Simulation summary

Formula, System, Functional, Remark, Molybdenum 3d5/2 electron binding energy below the Fermi level after calibration against a single experimental peak [eV], Mo 3d5/2 binding energy shift relative to the substrate peak [eV]
Mo(110) (clean surface), "surface Mo atom (bonded to H and 10 Mo, and to C of the adsorbate; level with the adsorbate-free surface's top heavy atom; one of 2 alike) beside reacted EtI (split into C2H5 (on Mo) and I (on Mo)), coverage 0.89 per nm²", RPBE ΔSCF on r2SCAN+rVV10 geometries, "its lab check passed, but had no case like this; other products may be lower", 227.69, -0.21